First-principles data

When the Sc–Ti complex (Sc_Al–Ti_Al) in AlN (charge -1, spin 1, about Cs symmetry, nucleus: Al with 4 N at 1.84 to 1.90 Å, 3.18 Å from the atom with the most spin, mean of 2 alike) is calculated with r²SCAN on HSE06 geometries (remark: the isotropic part lacks core polarization), the a_iso(²⁷Al) is 11.9 MHz and the axial part b of the aluminum-27 hyperfine interaction (A∥ = A_iso + 2b) is 0.78 MHz. We ran PBEsol on HSE06 geometries on the Ge–Zn complex (Ge_Al–Zn_Al) in sapphire (Al2O3) (charge -1, spin 1/2, about C3 symmetry, nucleus: Al with 6 O at 1.83 to 1.99 Å, 2.82 Å from the atom with the most spin, mean of 3 alike) (remark: this charge is never the stable one; the isotropic part lacks core polarization) and found that its a_iso(²⁷Al) is -3.30 MHz and its axial part b of the aluminum-27 hyperfine interaction (A∥ = A_iso + 2b) is 0.45 MHz.